First-principles data

formula, theory, remark, result
CH₃N(C)CH₂* on Ru(0001), RPBE//rev-vdW-DF2, the same calculation in rev-vdW-DF2 missed its lab check, E_f [CH₄(g)/NH₃(g)/H₂(g) reference] 4.07 eV
CH₂CH₂OH* on Mo(110), rev-vdW-DF2, this method missed its lab check, E_f [CH₄(g)/H₂O(g)/H₂(g) reference] 0.90 eV